Simulation summary

[DFT (r2SCAN)] W on Ga's site with added H near the interface of amorphous HfO2 on amorphous InGa3Zn2O8, 5.8 Å into the amorphous InGa3Zn2O8 from interface 1 (remark: one site in one model; shallow levels aren't counted; includes a wider rearrangement of the stack): stable charge across the gap of amorphous InGa3Zn2O8 = 4 e
[HISS] Si substituting for Ga near the a-Al2O3/a-InGa3Zn2O8 interface, at a depth of 2.0 Å in amorphous InGa3Zn2O8 from interface 1 (remark: one site in one model; shallow levels aren't counted): stable charge across the gap of amorphous InGa3Zn2O8 = 1 e